Simulation summary

formula; case; method; magnetisation integrated within the O's atomic spheres at t = 4.87 fs [μB]; magnetisation integrated within the O's atomic spheres at t = 10.37 fs [μB]; magnetisation integrated within the O's atomic spheres at t = 15.98 fs [μB]; magnetisation integrated within the O's atomic spheres at t = 24.37 fs [μB]; magnetisation integrated within the O's atomic spheres at t = 34.43 fs [μB]; magnetisation integrated within the O's atomic spheres at t = 44.12 fs [μB]
clean Al(111) + 7.3 O/nm²; recoil ejection of O from the surface, kick along the outward normal to the O atom, which has 3 O-Al bonds to the surface and is outermost, 0.83 nm² cell at 0 K, one trajectory after a recoil of 10.56 eV; r²SCAN molecular dynamics; 0.00; 0.00; 0.64; 0.98; 1.14; 1.21